{"compound": "SiGe3", "space_group": "P-6m2", "system": "+2% axial strain in the [1-100] direction", "method": "MACE-MPA-0 (machine-learned potential)", "remark": "without LO-TO splitting", "highest zone-center phonon [cm⁻¹]": 389}